Crystal & Symmetry & Theory & Result \\
\hline
C14H8Cl4K2O5 & C2/c & r2SCAN+rVV10 shifted to the HSE06 gap & onset of direct absorption at 1 per μm 4.84 eV; calculated onset above band gap 0.19 eV; onset of direct absorption at 10 per μm 4.90 eV; direct absorption at 589 nm 0.00 per μm; efficiency of an ideal solar cell 0.5 μm thick by direct absorption 0.0 % \\
CdIrNaH6 & No. 216 & r²SCAN & bulk over shear modulus 2.02; longitudinal sound speed 3.90 km/s; transverse sound speed 2.13 km/s; mean sound speed 2.37 km/s; Debye temperature 336 K; minimum lattice thermal conductivity 1.0 W/(m K) \\
Ti2MnS6 & No. 12 & r2SCAN+rVV10 & calculated least direct gap 0.20 eV \\
NiOCl & No. 59 & r2SCAN+U+rVV10 & energy of formation -0.78 eV per atom \\
NbSeO5 & P1 & r2SCAN with spin–orbit coupling & valence spin splitting 3 meV; conduction spin splitting 14 meV; conduction spin splitting coefficient α 0.11 eV Å \\
NpCs2O2F4 & No. 12 & r²SCAN & magnetisation 0.064 T \\
Ga3Zn3Ta & No. 166 & r²SCAN & states at the Fermi level 0.19 per eV per atom \\
La6Ag5Al & Cmmm & r²SCAN & energy of formation -0.28 eV per atom \\
NiZrScSi2 & No. 12 & r²SCAN & absorption of a small sphere in water (400 to 700 nm) 14 μm²/μm³; absorption of a small sphere in water (700 to 1350 nm) 5.7 μm²/μm³ \\
Er2O2Se & No. 164 & r²SCAN & mean Bader basin volume (Er) 13.5 Å³; mean Bader basin volume (O) 13.8 Å³; mean Bader basin volume (Se) 28.6 Å³ \\
Cs2Zr7CI18 & R-3 & r2SCAN+rVV10 shifted to the HSE06 gap & refractive index at long wavelengths 3.07; electronic permittivity 9.45; refractive index at 589 nm 2.76; birefringence at long wavelengths 0.021; birefringence at 589 nm 0.043; onset of direct absorption at 1 per μm 0.42 eV \\
CdI2-type SiS2 & - & r2SCAN+rVV10 shifted to the HSE06 gap & refractive index at long wavelengths 2.57; electronic permittivity 6.61; refractive index at 589 nm 2.69; birefringence at long wavelengths 0.259; birefringence at 589 nm 0.296; onset of direct absorption at 1 per μm 3.12 eV \\
Cu2K2CsF7 & No. 139 & r2SCAN+U & mean Bader charge (Cs) 0.91 e; mean Bader charge (K) 0.90 e; mean Bader charge (Cu) 1.44 e; mean Bader charge (F) -0.80 e \\
ScHf2Al2 & P4/mbm & r²SCAN & mean Bader charge (Sc) 1.35 e; mean Bader charge (Hf) 0.58 e; mean Bader charge (Al) -1.26 e \\
C16H20N10O4S2Zn & No. 2 & r2SCAN+rVV10 & nearest neighbours (C–S) 1.63 Å; nearest neighbours (Zn–N) 2.08 Å \\
TlRhBr6 & C2/m & r2SCAN+rVV10 & electron mass (at 15° from a) 0.90 m_e; electron mass (along b) 1.5 m_e; electron mass (at 15° from the normal to the ab plane) 2.1 m_e \\
BaCaHgSb2 & Cmc21 & r2SCAN shifted to the HSE06 gap with spin–orbit coupling & refractive index at 589 nm (along a) 4.55; refractive index at 589 nm (along b) 4.55; refractive index at 589 nm (along c) 4.86 \\
Nb2PaSrO8 & No. 82 & r²SCAN & volume 13.6 Å³ per atom \\
RuS3O9 & No. 9 & r²SCAN & mean Bader basin volume (Ru) 12.5 Å³; mean Bader basin volume (S) 7.4 Å³; mean Bader basin volume (O) 15.2 Å³ \\
CrGa3Mg2S8 & No. 166 & r²SCAN & energy of formation -1.03 eV per atom \\
Pb2Cu3B4O11 & P2/c & r2SCAN+U & net moment 0.05 μB per atom \\
Ra3ZnGe2O8 & P-3m1 & HSE06 & calculated band gap 4.65 eV \\
ZnTiMg & No. 129 & r²SCAN & nearest neighbours (Ti–Zn) 2.72 Å; nearest neighbours (Mg–Zn) 2.85 Å \\
NiFeMnSi & No. 216 & r²SCAN & energy of formation -0.36 eV per atom \\
AlAg2Mg4 & No. 166 & r²SCAN & permittivity at 633 nm (ε1) -22; permittivity at 633 nm (ε2) 34 \\
CrMo2 & No. 63 & r²SCAN & bulk modulus 210 GPa \\
Al3Na7O8 & No. 2 & r²SCAN & calculated band gap 3.54 eV \\
Pt2Rh3V3 & No. 47 & r²SCAN & log moment slope with log volume 7.48; hydrostatic bulk modulus 220 GPa \\
alpha-CoI2 & No. 164 & r2SCAN+U+rVV10 & largest spin moment within a sphere 2.62 μB \\
ZnBaAs & No. 12 & r2SCAN+rVV10 & electrons per atom (filled shells, As 4p) 4.8; band centre from the Fermi level (filled shells, As 4p) -2.34 eV \\
AlMoHf & No. 62 & r²SCAN & field gradient Vzz (Hf) 15.9 ×10²¹ V/m²; field gradient's asymmetry (Hf) 0.37; quadrupole coupling size (Hf) 1295 MHz; highest NQR line (Hf) 274 MHz; field gradient Vzz (Mo) -4.30 ×10²¹ V/m²; field gradient's asymmetry (Mo) 0.20 \\
In3CrS6 & R3 & r²SCAN & electron density of states mass 3.1 m_e; effective density of conduction states at 300 K 1.3e+20 per cm³; distance to the next conduction band of its spin 0.20 eV; hole mass 3.6 m_e; hole density of states mass 6.0 m_e; effective density of valence states at 300 K 3.7e+20 per cm³ \\